## hexagonal Y3CdAlS7 in P63, (0001) in-plane biaxial strain of +1.5%
PBE0@PBE results
calculated E_gap: 4.06 eV

## trigonal InAlSb2 in P3m1, uniaxial strain ε = +0.75% along [11-20]
LDA results
remark: doubtful: the gap is so narrow that the bands may be crossed or inverted
calculated E_gap: 0.14 eV

## trigonal NbS2 in P-3m1
LDA results
density of states within about 0.2 eV of the Fermi energy: 0.540 states/eV per atom
avg. Fermi velocity vF: 4.885 10⁵ m/s

## Ti8Mo4CN3 in P-3m1, on the lattice of Zr8Mo4CN3
WC results
density of states within about 0.4 eV of the Fermi energy: 1.210 states/eV per atom

## tetragonal Cu2CaSiTe4 in I-42m
PBEsol results
formation energy from the elements: -0.33 eV per atom

## SiGe in P-3m1
MS2 results
cell volume per atom: 21.4 Å3/atom

## Ge2SSe, nanosheet, biaxial strain ε∥ = +4.8%
PBE results
valence band maximum below the vacuum level: 5.26 eV

## rhombohedral Li2SbAsO6 in R3
r2SCAN results
cell length a: 5.023 angstrom
cell parameter along the c axis: 14.21 angstrom
density: 4.919 g/cm3
mean NN distance: 1.895 angstrom

## B2 RbCl
PBEsol+SOC results
effective mass of electrons: 0.36 m_0
experimental value: RbCl (rock salt, Fm-3m): electron mass = 1.04 m_e (polaron mass)

## triclinic LiMnAsO5 in P-1
PBE+U results
largest local magnetic moment (spin contribution): 3.150 μB

## cubic Cs2SeBrF6 in Fm-3m
r2SCAN results
density of states within about 0.2 eV of the Fermi energy: 0.393 states/eV per atom

## NbTaC2 in P4/mmm
LDA+SOC results
density of states within about 0.2 eV of the Fermi energy: 0.342 states/eV per atom
avg. Fermi velocity vF: 8.374 10⁵ m/s